Computed values

According to GGA-PBEsol, the (110) surface plane of Ti2CrZn (P4/mmm) (8.7 Å film) has a surface energy γ of 2.29 J m⁻². According to HSE, In2SnGeGa2Te6 (Amm2) has a cell volume per atom of 28.7 Å³/atom.